DFT results

According to PET-OMat-S (machine-learned potential), Ta$_{2}$Se$_{3}$ (tantalum selenide) in P2$_{1}$/m has a volume of 20.5 Å³/atom.